SevenNet-0 (machine-learned potential) run on In5P2As2Sb in R3m, #160 finished: enthalpy of formation = -0.18 eV per atom
DFT (LDA) run on Zn3SiGe2N6 in C2/m, #12 (remark: doubtful: it includes the strain energy of another functional's geometry) finished: enthalpy of formation = -0.27 eV per atom
WC run on TiWN in P3m1, #156 (remark: doubtful: it includes the strain energy of another functional's geometry) finished: enthalpy of formation = -0.88 eV per atom
PET-MAD-S 1.6 (machine-learned potential) run on TiVSi4 in Amm2, #38 finished: enthalpy of formation = -0.43 eV per atom
MACE-MPA-0+D3(BJ) (machine-learned potential) run on GaAl2BP4 in Pm finished: enthalpy of formation = -0.31 eV per atom
rev-vdW-DF2 run on ordered InSe0.75S0.25 in Cm, #8 finished: enthalpy of formation = -0.51 eV per atom
rev-vdW-DF2 run on NbSiCSn in P3m1, #156 finished: enthalpy of formation = 0.45 eV per atom
PBE+U run on Gd2RuAg3 in P63/mmc finished: enthalpy of formation = -0.10 eV per atom
DFT-PBE run on NaLiSbNbO6 in R3, #146 finished: enthalpy of formation = -2.03 eV per atom
DFT-PBE run on Mo2Re2S7Se in P3m1, #156 (remark: doubtful: it includes the strain energy of another functional's geometry) finished: enthalpy of formation = -0.56 eV per atom
r2SCAN+rVV10 run on AlB3N4 in C2/m (remark: doubtful: it includes the strain energy of another functional's geometry) finished: enthalpy of formation = -1.18 eV per atom
PET-OMAD-S (machine-learned potential) run on CuAl3 in Pm-3m, #221 finished: enthalpy of formation = -0.03 eV per atom
DFT-PBE run on Ba2LaSbO6 in C2/m, #12 finished: enthalpy of formation = -2.59 eV per atom
DFT-PBEsol run on CuPt-ordered Ga0.5Al0.5As finished: enthalpy of formation = -0.37 eV per atom
DFT (LDA) run on AlBSb2 in R3m, #160 finished: enthalpy of formation = 0.29 eV per atom
DFT-PBE run on Hg2NF in R3m finished: enthalpy of formation = 0.16 eV per atom
PET-OMAD-S (machine-learned potential) run on ScCdGe in P6_3mc, #186 finished: enthalpy of formation = -0.38 eV per atom
DFT-PBE run on Ba2HfZrO6 in P4/mmm, #123 (remark: doubtful: it includes the strain energy of another functional's geometry) finished: enthalpy of formation = -3.33 eV per atom
WC run on NbReSi in P-62m finished: enthalpy of formation = -0.55 eV per atom
PBEsol+D3 run on ordered Ga0.5Al0.5N in P3m1, #156, P3m1 order with 33% unlike pairs (remark: doubtful: it includes the strain energy of another functional's geometry) finished: enthalpy of formation = -1.03 eV per atom
DFT-PBEsol run on Ba2Sc2CAs2 in P-6m2, #187 finished: enthalpy of formation = -0.37 eV per atom
DFT-PBEsol run on Pt2MnGa in Fm-3m, #225 finished: enthalpy of formation = -0.44 eV per atom
DFT-PBEsol run on Pb2ScVO6 in Amm2, #38 finished: enthalpy of formation = -2.23 eV per atom
PBE+U run on CdNi2S2O10 in Fddd, #70 finished: enthalpy of formation = -1.52 eV per atom
DFT-r2SCAN run on Pb2ZrTiO6 in I4/m (remark: doubtful: it includes the strain energy of another functional's geometry) finished: enthalpy of formation = -2.65 eV per atom
r2SCAN+rVV10 run on ordered Hg0.5Mg0.5Se in R3m, #160 (remark: doubtful: it includes the strain energy of another functional's geometry) finished: enthalpy of formation = -0.82 eV per atom
PET-MAD-S 1.6 (machine-learned potential) run on L12 Pt3Ag in Pm-3m finished: enthalpy of formation = 0.01 eV per atom
PET-OMAD-S (machine-learned potential) run on palladium(II) selenide in Fm-3m, #225 finished: enthalpy of formation = -0.27 eV per atom
WC run on ZnSiN2 in P-6m2 (remark: doubtful: it includes the strain energy of another functional's geometry) finished: enthalpy of formation = 0.33 eV per atom
DFT-PBE run on Li2NbTaO6 in R-3, R-3 order with 0% unlike pairs finished: enthalpy of formation = -2.64 eV per atom
SevenNet-l3i5 (machine-learned potential) run on Th2Ag in I4/mcm, #140 finished: enthalpy of formation = -0.07 eV per atom
DFT (LDA) run on In4Ga2P3Sb3 in P3m1, #156 (remark: doubtful: it includes the strain energy of another functional's geometry) finished: enthalpy of formation = -0.08 eV per atom